compound; symmetry; system; method; remark; result
CdPbTe₂; #166; (101̄0) facet, slab thickness = 5.2 Å; DFT-PBE; -; γ_surf 0.20 J m⁻²
Bi2InSbS2Te4; -; Mg substituting for Bi (site 2 of 2) in a sheet, 1 in 4; DFT-r2SCAN; -; largest single-site spin moment (m_max) 0.105 μ_B
In2SeS; Pmn21; -; DFT-PBE; -; enthalpy of formation -0.49 eV atom⁻¹
ordered HgTe₀.₇₅Se₀.₂₅; #215; neutral Se-on-Hg antisite defect, relative to the pure elements, supercell of 32 atoms; DFT-PBEsol; -; formation energy 1.30 eV
AgO₄I; #121; (1 1 0) facet, slab thickness = 11.1 Å; HSE06@PBE; -; E_vac − E_CBM 5.93 eV
CoCu3; P4/mmm; (110) surface, 7.0 Å film; DFT-PBEsol; -; γ_surf 2.01 J m⁻²
Cr2PAs; Pmn21; (100) surface, 7.8 Å film; DFT-PBE; doubtful; DOS near E_F (about ±0.2 eV) 1.116 states/eV per atom
Ga2AlSb3; P3m1; Zn substituting for Al, 1 in 4; DFT (LDA); -; energy of substitution 0.57 eV
tetragonal strontium titanium trioxide; #140; neutral Ti-on-Sr antisite defect, relative to the pure elements, supercell of 40 atoms; SevenNet-l3i5+D3(BJ) (machine-learned potential); -; formation energy 3.85 eV
cubic cesium cadmium tribromide; -; -; rSCAN; -; CBM effective mass 0.17 m_0
WTa; #65; -; MACE-MPA-0 (machine-learned potential); -; enthalpy of formation -0.07 eV atom⁻¹
ordered Cd₀.₅Hg₀.₅S₀.₅Se₀.₅; #156; (112̄0) facet, slab thickness = 8.4 Å; DFT-PBE; doubtful: it includes the strain energy of another functional's geometry; γ_surf 0.16 J m⁻²